First-principles data

## gas-phase protolysis Co(EtCp)2 + CH3OH → Co(CH3O)(EtCp) + EtCpH, EtCpH: 1-ethylcyclopentadiene
ωB97X-D3(BJ) results
length of the first reactant's cobalt–carbon bond undergoing reaction: 2.08 angstrom
Co-C Mayer BO (reacting bond, reactant 1): 2.16
Hirshfeld charge of Co in the first reactant: 0.11 e
bond distance d(H–O) (reactant 2, reacting bond): 0.96 angstrom
Mayer bond order of the second reactant's reacting hydrogen–oxygen bond: 0.98

## Zr–O bond cleavage by H3PO4 in the zirconium silicate cluster model ZrF3-OSi(OH)3 in aqueous solution, with 3 extra explicit water molecules and 1 M etchant, route where the new group first attaches to the metal
ωB97M-V/SMD//B3LYP-D4 results
remark: this method missed its lab check; includes the metal's uptake of water; the metal may hold too few waters; forms with a further bridge, which can be much lower, were left out
electronic energy change on forming the reactant complex from the isolated reactants: -143.5 kJ mol⁻¹
electronic energy ΔE of the first TS (formation of the zirconium-oxygen bond) with the isolated reactants as zero: -118.8 kJ mol⁻¹
ΔE_elec(separated reactants → IM1, bond unbroken, new metal-bound group other than H2O): -160.9 kJ mol⁻¹
Eel(TS2, H transfer) − Eel(separated reactants): -137.9 kJ mol⁻¹
IM2 electronic energy vs. isolated reactants (non-water ligand added to metal, target bond unbroken): -155.2 kJ mol⁻¹
electronic energy of the zirconium–oxygen bond cleavage transition state (TS3) referenced to the infinitely separated reactants: -136.6 kJ mol⁻¹